First-principles data

tetragonal Cu₅Ag (P4/mmm), (110) face, film 5.6 angstroms in thickness by HISS -> density of states within about 0.2 eV of the Fermi energy 0.293 states/eV per atom
tetragonal Zn₂NiFe (P4/mmm), (110) face, film 3.7 angstroms in thickness by DFT (r2SCAN) -> density of states within about 0.2 eV of the Fermi energy 0.621 states/eV per atom, highest spin moment of any atom 2.858 Bohr magnetons
orthorhombic Ba₃O (Cmme), (110) face, film 12.0 angstroms in thickness by DFT (r2SCAN) -> density of states within about 0.2 eV of the Fermi energy 1.097 states/eV per atom
In₂Ni₂Sr, (001)-cut slab, ~10 Å thick, indexed on the ordered crystal's axes by DFT-PBEsol -> density of states within about 0.2 eV of the Fermi energy 0.749 states/eV per atom
Y2C (Fd-3m), (001) surface, 10.2 Å film by r2SCAN+SOC -> density of states within about 0.2 eV of the Fermi energy 0.588 states/eV per atom
Y5GaAl4 (P4/mmm), (110) surface, 5.0 Å film by DFT (r2SCAN) -> density of states within about 0.2 eV of the Fermi energy 0.733 states/eV per atom
Sr2PtSn6 (P-3m1) by hybrid DFT (HSE06) -> density of states within about 0.2 eV of the Fermi energy 0.388 states/eV per atom
hexagonal RuBe₂ (P6₃/mmc), (10-10) face, film 3.7 angstroms in thickness by DFT (LDA) -> density of states within about 0.2 eV of the Fermi energy 0.664 states/eV per atom
tetragonal Cu₂NiFe (P4mm), (110) face, film 3.5 angstroms in thickness by DFT-PBEsol -> density of states within about 0.2 eV of the Fermi energy 0.856 states/eV per atom, near-E_F spin polarization -68.22 %, highest spin moment of any atom 2.842 Bohr magnetons
cubic ZnRhSb (F-43m), (110) face, film 17.1 angstroms in thickness by r2SCAN+D3(BJ) -> density of states within about 0.2 eV of the Fermi energy 0.518 states/eV per atom
GaCo₃Mg₂, (10-10)-cut slab, thickness t ≈ 8 Å (ordered-cell indices), Ru substitution at the outermost Co sites by DFT (r2SCAN) -> density of states within about 0.2 eV of the Fermi energy 0.481 states/eV per atom, near-E_F spin polarization -9.75 %, highest spin moment of any atom 1.683 Bohr magnetons
HfTiTe4 (Imma), (110) surface, 8.3 Å film by DFT (r2SCAN) -> density of states within about 0.2 eV of the Fermi energy 0.111 states/eV per atom
orthorhombic Pd₂MgCa₂ (Immm), (100) face, film 8.6 angstroms in thickness by hybrid DFT (HSE06) -> density of states within about 0.2 eV of the Fermi energy 0.396 states/eV per atom
monoclinic Nb₂FeS₆ (C2/m) by SOGGA -> density of states within about 0.2 eV of the Fermi energy 0.379 states/eV per atom, near-E_F spin polarization -57.09 %, highest spin moment of any atom 2.213 Bohr magnetons
SrMg2PtGe (I4mm), (100) surface, 4.4 Å film by r2SCAN+SOC (remark: doubtful) -> density of states within about 0.2 eV of the Fermi energy 0.435 states/eV per atom
rhombohedral Mo₂W₂Nb₃ (R-3m), (10-11) face, film 7.7 angstroms in thickness by optPBE-vdW -> density of states within about 0.2 eV of the Fermi energy 0.898 states/eV per atom
ThZn4 (I4/mmm) by hybrid DFT (HSE06) -> density of states within about 0.2 eV of the Fermi energy 0.374 states/eV per atom
tetragonal Ir₂SrGe₂ (I4/mmm) by DFT (r2SCAN) -> density of states within about 0.2 eV of the Fermi energy 0.237 states/eV per atom
BaMg2Ag4Zn (R-3m), (11-20) surface, 4.6 Å film by DFT-PBEsol (remark: doubtful) -> density of states within about 0.2 eV of the Fermi energy 0.382 states/eV per atom
tetragonal Ir₂SrAs₂ (I4/mmm), (100) face, film 8.1 angstroms in thickness by hybrid DFT (HSE06) -> density of states within about 0.2 eV of the Fermi energy 0.211 states/eV per atom
monoclinic Ag₂Au₃Pt₂ (C2/m), (001) face, film 17.0 angstroms in thickness by DFT (r2SCAN) -> density of states within about 0.2 eV of the Fermi energy 0.443 states/eV per atom
AgMgSr, (100)-cut slab, ~8 Å thick, indexed on the ordered crystal's axes by hybrid DFT (HSE06) (remark: doubtful) -> density of states within about 0.2 eV of the Fermi energy 0.415 states/eV per atom
orthorhombic Ga₂NiBa (Cmcm) by DFT-PBEsol -> density of states within about 0.2 eV of the Fermi energy 0.596 states/eV per atom
hexagonal Ga₃NiRh₂Hf₃ (P-62m) by SOGGA -> density of states within about 0.2 eV of the Fermi energy 0.518 states/eV per atom